Calculated properties

At the DFT-HSE06 level, Y4RuIr (space group C2/c) shows a N(E) within ~0.4 eV of E<sub>F</sub> of 0.624 states/eV per atom.
According to DFT-PBEsol, RbAlSbH (11-20) (space group R3m) (d<sub>slab</sub> = 17.5 Å) has an ionisation energy of 3.8 eV.
At the optPBE-vdW level, Zr3Ti3GeSi2 (space group P31m) shows a N(E) within ~0.4 eV of E<sub>F</sub> of 0.816 states/eV per atom.
According to DFT-PBEsol, the (110) surface of Sr2Pt2GaAl (space group Ibam) (11.4 Å film) has a calculated E<sub>g</sub> of 0.0 eV.
At the DFT-PBEsol level, Cr substituting for Mo (site 2 of 2) in HfNb3Mo2N6 (space group P3m1) (1 in 8) shows a lattice constant a of 2.961 Å, a length of lattice vector c of 16.39 Å, an average distance from the impurity site to the 6 nearest atoms of 2.208 Å and a per-atom volume change ΔV/V<sub>0</sub> of -0.181 %.
According to DFT-HSE06, a Pt dopant on an Y site in CrB-type yttrium monosilicide (25% Pt-doped) has a N(E) within ~0.4 eV of E<sub>F</sub> of 0.414 states/eV per atom.
At the DFT-PBEsol level, Ti<sub>4</sub>WGe<sub>3</sub> (101) (space group I4/mcm) (d<sub>slab</sub> = 11.3 Å) shows a N(E) within ~0.2 eV of E<sub>F</sub> of 0.926 states/eV per atom.
At the TM level, a S dopant on a C site in niobium gallium carbide MAX phase (space group P6<sub>3</sub>/mmc) (1/8 substitution) (remark: doubtful: it includes the strain energy of another functional's geometry) shows a substitution energy of 1.5 eV.